Simulation summary

Crystal & System & Method & Remark & Solution energy (taking up rock-salt LuN and giving off wurtzite AlN) [eV per Lu] & Dopant-induced shift in the vacuum-level step ΔE$_{vac}$ (dopant side minus far side) [eV] \\
\hline
a free-standing (10-10) film of 6 cation layers cut from wurtzite (P63mc) AlN & 3×2 cell, bare, doped with 1 Lu for Al per 92 Å² cell, dopants in the second cation layer & LDA on r2SCAN+rVV10 geometries & not checked against measurements & 1.379 & -0.18 \\